Task: estimate the r2SCAN+rVV10 result for an In<sub>2</sub>O<sub>3</sub> monolayer (α-In<sub>2</sub>Se<sub>3</sub> prototype) (polar starting point (bottom metal in tetrahedra, top metal in octahedra), relaxed) (remark: the polar form has no barrier to reversal; another form is lower than the polar one).
Answer: unit-cell parameter 3.377 Å

Q: What does ωB97X-D3(BJ) give for gaseous Pt(CO)3(NMe3)⁻ (doublet, in loosely held pieces, anion of: tricarbonyl(trimethylamine)platinum)?
A: The d<sub>min</sub>(Pt–C) is 1.905 Å and the Pt–N distance is 4.722 Å.

Task: estimate the r²SCAN result for diffusion of the pair of substitutional Cl and a vacancy on Al sites along the Σ5 (310)[001] symmetric tilt grain boundary in L12 Al3Sc (remark: not checked against measurements).
Answer: migration energy barrier in the [001] direction 1.56 eV

Task: estimate the LAK with a full core hole on r2SCAN geometries result for an O atom (neighbours Ga at 1.86 Å (which has 4 O), In at 2.03 Å (4 O), Zn at 2.07 Å (4 O); 2.88 Å from the defect) at an O vacancy (charge +2; the missing O was bonded to 4 In; nearest metals In at 2.2 Å, In at 2.5 Å, In at 2.6 Å, In at 2.7 Å and In at 3.1 Å) in amorphous indium gallium zinc oxide with an atomic ratio of In:Ga:Zn = 3:1:1 (remark: such values missed their lab check; a learned potential made the glass).
Answer: O K-edge absorption onset shift relative to the same atom without the defect -1.42 eV and O K-edge XAS centroid shift vs. the same atom in the defect-free structure -0.26 eV

Task: estimate the dielectric-dependent r2SCAN hybrid on r2SCAN geometries result for Bi substituting for As at the As core of a 90° Shockley partial in As1 Ga1 in F-43m (Burgers vector 1/6⟨112⟩, line along ⟨110⟩, glide plane (111), core structure: glide set, with the double-period reconstruction, one defect per 16.0 Å of line) (remark: the same calculation in r2SCAN missed its lab check in Si).
Answer: binding energy to the dislocation in charge state 0 (positive = attractive) 0.53 eV

Q: What does ωB97M-V/SMD//B3LYP-D4 give for the aqueous cleavage of the Si-O bond of Si(OSiH3)F2-OSiH3 (a cluster model of SiO2) by F⁻ (1 further explicit water, etchant at 1 mol/L, associative path) (remark: this method missed its lab check; in ωB97M-V/SMD it lies below a neighboring minimum, so is no barrier from that side; with so few waters the separated reactants lie too high, so the etchant seems too reactive)?
A: The Gibbs free energy change ΔG on going from the separated reactants to the second TS (Si–O bond formation) at 25 °C is -25.9 kJ mol⁻¹.

Task: estimate the harmonic transition-state theory on rev-vdW-DF2 result for the step H<sub>2</sub>O* + F* → HF* + OH* on Ir(211) with a preadsorbed F coverage of 12.8 nm⁻² (A = 1.09 nm²) (remark: this method missed its lab check on clean surfaces' barriers; the layer rearranges into a higher form than its reference, and a lower one may exist; an adsorbed state may be short-lived).
Answer: base-10 logarithm of the per-site reverse rate constant in s⁻¹ at 300 °C and unit coverages 13.1

Q: What does HSE06 give for Ca substituting for Al (Ca<sub>Al</sub>) in sapphire (Al<sub>2</sub>O<sub>3</sub>) (charge +1, spin 1, about C1 symmetry, nucleus: O with 3 Al at 1.87 to 1.96 Å, 1 O at 2.13 Å and 1 Ca at 2.16 Å, 2.13 Å from the atom with the most spin)?
A: The l = 1 component of the spin population in the atom's PAW sphere is 0.402 electrons.

Q: What does PBEsol give for the band of the Si-O stretch of O bonded to Hf and Si (mixed with the Hf-O stretch of O bonded to Hf and Si; one mode per cell) at the reacting site before the step O-Hf(C5H5)2Cl* + H2O → O-Hf(C5H5)2(OH)* + HCl (earlier: HfCp2Cl2 binds at O-H and loses Cl as HCl) on OH-terminated α-cristobalite SiO<sub>2</sub>(101) with 4.9 single Si-OH groups per nm² (simulation cell of 1.6 nm²) (remark: not checked against measurements)?
A: The IR intensity per cell with the field normal to the surface is 450 km/mol.

Task: estimate the r2SCAN on r2SCAN+rVV10 geometries result for the reaction Si-O + HCl → Si-Cl + H-O of one molecule with one Si-O bond in amorphous SiOCN with 11% H (modelled as Si40O40N18C10H14) (at one 1.62 Å bond picked as typical, with the attacked Si bonded to 3 O and 1 N, and the leaving O to 2 Si at an angle of 120° to the bond) (remark: barely checked against measurements; the glass is a bond-switching model; probably about 0.2 eV too low, to judge by coupled cluster on molecules; the attacked bond doesn't fully break; a higher saddle may lie on the way).
Answer: transition-state energy relative to the gas-phase molecule and pristine glass 2.12 eV and activation barrier ΔE‡ referenced to the molecule's most stable precursor state at the bond 2.06 eV

Task: estimate the PBEsol on HSE06 geometries result for S on O's site in monoclinic ZrO2 in P21/c (charge +1, spin 1/2, on the O site with 3 Zr at a mean 2.09 Å, about C1 symmetry, nucleus: S with 2 O at 2.34 to 2.60 Å and 4 Zr at 2.45 to 2.94 Å, part of the defect and with the most spin) (remark: this charge is never the stable one).
Answer: ³³S NQCC -28.6 MHz and Voronoi atomic spin population ρ 0.492 electrons

Task: estimate the G0W0@ωB97X-D3(BJ)//ωB97X-D3(BJ) result for gaseous OsS2 (name: osmium disulfide) (remark: not checked against measurements).
Answer: binding energy of occupied level 1, counted from the highest, with levels of like energy grouped 8.8 eV, binding energy of occupied level 2, counted from the highest, with levels of like energy grouped 8.9 eV, binding energy of occupied level 3, counted from the highest, with levels of like energy grouped 9.2 eV, binding energy of occupied level 4, counted from the highest, with levels of like energy grouped 9.5 eV, binding energy of occupied level 5, counted from the highest, with levels of like energy grouped 10.0 eV and binding energy of occupied level 6, counted from the highest, with levels of like energy grouped 10.5 eV

Task: estimate the RPBE//rev-vdW-DF2 result for the reaction Rh(MeCp)(chd)* → Rh(cyclo[CH2CHCHCHCHCH])(MeCp)* + H* on Rh(211) precovered with 7.3 CO per nm² (1.78 nm² cell, chd: 1,3-cyclohexadiene) (remark: the barrier may be too low, as DFT didn't follow the whole path; the clean surface's value is doubtful).
Answer: difference in gas-referenced transition-state energy between the covered and clean surfaces (covered − clean) 1.99 eV

Q: What does transition-state theory on r2SCAN+rVV10 give for one adsorbed Bi atom on an Pt(100) substrate (remark: this method missed its lab check on barriers)?
A: The hopping rate per path in the easiest direction at 25 °C is 1.6e-06 s⁻¹, the hopping rate per path in the easiest direction at 100 °C is 0.0069 s⁻¹, the hopping rate per path in the easiest direction at 250 °C is 94 s⁻¹ and the hopping rate per path in the easiest direction at 400 °C is 18000 s⁻¹.

Task: estimate the r2SCAN+rVV10 result for a free-standing (100) film of 6 cation layers cut from rutile (P42/mnm) GeO2 (2×2 cell, with 3 H2O taken up on each face per 51 Å² cell) (remark: not checked against measurements; sensitive to the arrangement of H; the k-mesh can miss a band edge).
Answer: electron affinity from the bulk CBM, averaged over both surfaces 4.32 eV

Q: What does r2SCAN+rVV10 give for flat-constrained layered hexagonal Al<sub>0.75</sub>Sc<sub>0.25</sub>N with 8.33% As substitution on the anion sublattice (no applied stress, one SQS realization with cell contents Al<sub>36</sub>Sc<sub>12</sub>N<sub>44</sub>As<sub>4</sub>)?
A: The effective coordination number of Al is 3.8, the average first-shell bond length of Al is 1.946 Å, the effective coordination number of Sc is 4.3, the average first-shell bond length of Sc is 2.135 Å, the effective coordination number of N is 4.0 and the average first-shell bond length of N is 1.977 Å.

Q: What does PBE0-D3(BJ) on r2SCAN+rVV10 geometries give for the reaction Al-O + H2 → Al-H + H-O of one molecule with one Al-O bond in amorphous Zr2Al2O7 (at one 1.86 Å bond picked for a low transition state, with the attacked Al bonded to 5 O, and the leaving O to 2 Al and 2 Zr at angles of 90°, 132° and 140° to the bond) (remark: barely checked against measurements; a learned potential made the glass; probably about 0.2 eV too low, to judge by coupled cluster on molecules; the search is unsure in glasses with a metal)?
A: The transition-state energy relative to the gas-phase molecule and pristine glass is 1.12 eV and the activation barrier ΔE‡ referenced to the molecule's most stable precursor state at the bond is 0.33 eV.

Q: What does ωB97M-V/SMD//B3LYP-D4 give for aqueous Si-O scission with HF as the etching species (Si(OH)<sub>2</sub>F-OSiH<sub>3</sub> cluster for SiO<sub>2</sub>) (2 additional explicit H₂O, etchant at 1 mol L⁻¹, associative reaction path) (remark: this method missed its lab check)?
A: The ΔG‡ at 25 °C (maximum rise in G from the reactants or any prior minimum) is 46.2 kJ mol⁻¹, the log10 of the per-bond transition state theory rate in s⁻¹ at 25 °C in 1 M etchant is 4.7 and the log10 of the bimolecular Eyring rate constant per bond (L mol⁻¹ s⁻¹, 25 °C, dilute limit) is 4.7.

Q: What does r2SCAN with a full core hole give for an O atom (neighbours Ga at 1.86 Å (which has 4 O), In at 2.25 Å (5 O), In at 2.35 Å (6 O), In at 2.41 Å (6 O); 2.4 Å from the defect) at an O vacancy (charge 0; the missing O was bonded to 1 In and 2 Ga; nearest metals Ga at 1.7 Å, Ga at 2.0 Å, In at 2.4 Å, In at 2.9 Å and Ga at 3.7 Å) in amorphous In-Ga-O with In:Ga = 2:1 (remark: such values missed their lab check; a learned potential made the glass; it may ionize in a larger cell)?
A: The O K-edge absorption onset shift relative to the same atom without the defect is -0.42 eV and the O K-edge XAS centroid shift vs. the same atom in the defect-free structure is -0.20 eV.

Task: estimate the r2SCAN+rVV10 result for an N atom (bonded to 3 C and Al) of intact adsorbed AlH3(NMe3) on clean (0001) surface of ruthenium (adsorbed at an areal density of 0.99/nm²).
Answer: r(N-C) 1.48 Å, r(N-Al) 1.98 Å and height relative to the topmost heavy atom of the surface before adsorption 3.8 Å

Task: estimate the HISS result for Cl substituting for Se (Cl<sub>Se</sub>) in 2H-WSe<sub>2</sub> in P6<sub>3</sub>/mmc (spin-polarized, total moment 0 μB at charge state +1 and 1 μB at charge state 0).
Answer: total mass-weighted distortion ΔQ (+1/0) 3.03 amu^½ Å and peak atomic displacement for the +1/0 charge-state pair 0.26 Å

Task: estimate the r2SCAN+rVV10 result for the band of the antisymmetric N-H stretch of hydrogen-bonded NH2 bonded to Al and Hf (one mode per cell) at the reacting site after the step N-H* + N-Hf(NH2)3* → (N)2Hf(NH2)2* + NH3 (earlier: HfCl4 binds at N-H and loses Cl as HCl, then NH3 replaces the grafted group's Cl with NH2, releasing HCl (three times)) on AlN(10-10) with NH<sub>2</sub> and H coadsorbed one per site on all first-layer Al and N atoms respectively (simulation cell of 0.9 nm²) (remark: the product may have lower forms).
Answer: harmonic frequency 3385 cm⁻¹ and harmonic vibrational frequency upon H-to-D isotopic substitution 2497 cm⁻¹

Task: estimate the HISS result for an O vacancy near the interface of HfO2/SiO2 on Si(001) (4.6 Å into the amorphous HfO2 from interface 3, the second interface of SiO2 with HfO2, at a site bonded to 3 Hf) (remark: one site in one model; a metastable level in HSE06; includes a wider rearrangement of the stack; not converged with the cell's size; a lower structure may be missing; the same calculation in HSE06 missed its lab check).
Answer: trap energy E<sub>T</sub> − E<sub>V</sub> for the +2/+1 transition, referenced to the Si valence band 1.40 eV

Task: estimate the rev-vdW-DF2 result for the reaction Co(Me-amd)2* + H* → Co(Me-amd)* + HMe-amd* on Co(0001) (HMe-amd: N,N'-dimethylacetamidine, Me-amd: N,N'-dimethylacetamidinate).
Answer: d(Co–N) at the transition state for the bond being cleaved 3.67 Å, nitrogen-hydrogen distance in the activated complex (bond being formed) 1.38 Å, absolute value of the transition-state imaginary frequency, frozen slab 1144 cm⁻¹, transition-state net Bader charge of the adsorbate -0.70 e and change in forward activation energy on including zero-point energy -0.11 eV